Computed values

* oxygen vacancy close to the interface between nitrided SiO$_{2}$ and Si(001), 5.4 Å from interface 1 in a-SiO$_{2}$, coordinated by 2 Si: r2SCAN meta-GGA (remark: one site in one model; shallow levels aren't counted) stable charge state throughout the Si band gap 0.00 e
* Zr on Si's site near the interface of Hf0.5Zr0.5O2/SiO2 on Si(001), 0.6 Å into the amorphous Hf0.5Zr0.5O2 from interface 3, the second interface of SiO2 with Hf0.5Zr0.5O2, at a site bonded to 4 O: TASK (remark: one site in one model; shallow levels aren't counted) stable charge state throughout the Si band gap 0.00 e
* O_i in the interfacial region of HfSiO$_{4}$ on Si(001), 7.1 Å into the amorphous HfSiO4 from interface 2, the lower (001) face of Si against HfSiO4, bonded to 1 Hf + 1 O at charge 0, bonded to 1 Hf + 1 Si at charge -2: HISS (remark: one site in one model; shallow levels aren't counted) stable charge state throughout the Si band gap -2 e
* an O vacancy near the interface of Al2O3 on Si(001), 1.0 Å into the amorphous Al2O3 from interface 2, the lower (001) face of Si against Al2O3, at a site bonded to 2 Al + 1 Si: r2SCAN meta-GGA (remark: one site in one model; shallow levels aren't counted; a nearby site is lower; a lower state of another sort isn't counted) stable charge state throughout the Si band gap 0.00 e
* SH added to a Si dangling bond backed by two N and one O, near the interface between Si$_{4}$O$_{5}$N$_{2}$ and the (001) face of Si, 4.1 Å from interface 1 on the amorphous Si$_{4}$O$_{5}$N$_{2}$ side: HSE06 hybrid DFT (remark: one site in one model; shallow levels aren't counted; a lower structure may be missing) stable charge state throughout the Si band gap 0.00 e
* oxygen vacancy (V_O) in the vicinity of the Si$_{2}$N$_{2}$O/Si(001) interface, 4.0 Å from interface 1 in a-Si$_{2}$N$_{2}$O, coordinated by 2 Si: HISS (remark: one site in one model; shallow levels aren't counted) stable charge state throughout the Si band gap 0.00 e
* B on the Si site near the interface of HfO$_{2}$ on Si(001), depth 8.6 Å in the Si, upper (001) face against HfO$_{2}$, interface 1: HSE06 hybrid DFT (remark: one site in one model; shallow levels aren't counted) stable charge state throughout the Si band gap -1 e
* Si₂N dangling-bond center near the Si(001)–Si$_{3}$N$_{4}$ interface after H addition, in the silicon, 0.6 Å away from interface 1: r2SCAN meta-GGA (remark: one site in one model; shallow levels aren't counted; a lower structure may be missing) stable charge state throughout the Si band gap 0.00 e
* interstitial O near the interfaces of the ZrO$_{2}$/SiO$_{2}$ stack on Si(001), 0.9 Å inside amorphous SiO$_{2}$ from interface 1 between SiO$_{2}$ and the upper (001) surface of Si, coordinated by 2 Si (q = +1) or 2 Si (q = -2): TASK (remark: one site in one model; shallow levels aren't counted; the defect moves or rebonds away from this site; its depth differs with its charge) stable charge state throughout the Si band gap -2 e